Simulation summary

crystal, space group, case, functional, remark, result
interstitial O in amorphous InGaZnO4 (cooled at 3 K/ps), -, "at a site where it rests at charge 0 as a peroxide ion, with O bonded to Ga at 2.02 Å, In at 2.22 Å, and O bonded to In at 2.16 Å, In at 2.24 Å, Fermi level at the conduction band minimum, against ½O2", r²SCAN, "a learned potential made the glass; not checked against measurements, and a related check on crystals missed; one site in one model", energy of formation for charge state 0 1.12 eV; energy of formation for charge state -2 -0.64 eV
Lu1 Sn2, Cmcm, "r2SCAN-relaxed structure, c < a < b", LAK, -, average Fermi velocity 9.16 ×10⁵ m/s
"tetragonal P42/nmc Hf0.5Zr0.5O2 with Ga and Nb substituting 12.5% and 12.5% of the cations, respectively", -, "fully relaxed Hf12Zr12Ga4Nb4O64 supercell, one special quasi-random structure", HSE, "the same calculation in r2SCAN+rVV10 missed its lab check; the tetragonal cell is distorted, and is tetragonal only on average", "⟨ε^S⟩, static relative permittivity 39.9; ε_min^S (static, smallest principal value) 18.3; intermediate principal static κ at fixed strain 46.9; ε_max^S (static, largest principal value) 54.7"
hydrogen-passivated silicon (111) surface outside the reaction site, -, "reaction SiH3Cl(g) → SiH2Cl* + H* (dissociative adsorption) at two neighbouring top atoms (bare Si and bare Si), A = 1.15 nm² per surface cell", rev-vdW-DF2//r²SCAN+rVV10, r2SCAN+rVV10 missed its lab check on barriers, "activation energy from the adsorbed state -0.08 eV; ΔE‡ measured from the infinitely separated reactants -0.39 eV; activation energy for the back reaction 2.16 eV; energetic span δE, max(Ej − Ei) with state j after state i 0.00 eV"